* amorphous Se0.5Sb0.25Te0.2Ag0.05: r2SCAN+rVV10 (remark: a learned potential made the glass) mass density 5.44 g/cm³